Computed values

formula  symmetry  system  functional  remark  change in rigid work of separation per Nb atom relative to the pure crystal [eV]  maximum traction under rigid separation (estimated at the PBEsol peak-traction opening) [GPa]  relative change in cohesive strength vs. the pure crystal (estimated at the separation where the PBEsol traction peaks) [%]
hexagonal Co  #194  (0001) cleavage through a layer of substitutional Nb on Co sites, 4.78 Nb atoms/nm² (1 per 4 primitive surface cells), charge-neutral supercell, cleaved between atomic layers 1.98 Å apart  r²SCAN on rescaled PBEsol geometries  not checked against measurements  -0.09  32.2  -7.1